First-principles data

baddeleyite (zirconia), Cl_O-Mg_Zr pair, charge -2, spin 1/2, on the O site with 3 Zr at a mean 2.09 Å, about C1 symmetry, nucleus: Zr with 7 O at 2.03 to 2.28 Å, 3.98 Å from the atom with the most spin; PBEsol on HSE06 geometries (remark: not checked against measurements); quadrupole coupling eQVzz/h of ⁹¹Zr: -27.9 MHz
ordered Hf0.5Zr0.5O2 (Pc, no. 7), La_Hf-V_O pair, polar orthorhombic phase, Hf and Zr in alternate (001) planes, charge +2, spin 1/2, on the O site with 2 Hf and 1 Zr at a mean 2.11 Å, about C1 symmetry, nucleus: Zr with 7 O at 2.03 to 2.28 Å, 2.28 Å from the atom with the most spin; PBEsol on HSE06 geometries (remark: the defect's images may have set the spin's place); quadrupole coupling eQVzz/h of ⁹¹Zr: -31.8 MHz; net spin on the atom (in its Voronoi cell): -0.005 electrons
aluminum nitride (AlN), B_Al-Zr_Al pair, charge 0, spin 1/2, about C1 symmetry, nucleus: Zr with 5 N at 2.08 to 2.77 Å, part of the defect and with the most spin; DD-PBE0 on HSE06 geometries (remark: not checked against measurements); quadrupole coupling eQVzz/h of ⁹¹Zr: -24.1 MHz
monoclinic hafnium oxide, W_Hf-Zr_Hf pair, charge 0, spin 1, about C1 symmetry, nucleus: Zr with 7 O at 2.04 to 2.27 Å, part of the defect, 3.91 Å from the atom with the most spin; HSE06 hybrid DFT (remark: not checked against measurements); quadrupole coupling eQVzz/h of ⁹¹Zr: -26.6 MHz; field-gradient asymmetry η: 0.11
gallium phosphide (GaP), Zr_Ga, charge -1, spin 1, about Td symmetry, nucleus: Zr with 4 P at 2.51 to 2.52 Å, part of the defect and with the most spin; DD-PBE0 on HSE06 geometries (remark: not checked against measurements; a mean over unlike nuclei or directions); quadrupole coupling eQVzz/h of ⁹¹Zr: 0.00 MHz
zircon (ZrSiO4), La_Zr-V_O pair, charge 0, spin 1/2, about Cs symmetry, nucleus: Zr with 7 O at 2.06 to 2.26 Å, 3.17 Å from the atom with the most spin; r2SCAN on HSE06 geometries (remark: this charge is never the stable one); quadrupole coupling eQVzz/h of ⁹¹Zr: -46.7 MHz; net spin on the atom (in its Voronoi cell): 0.048 electrons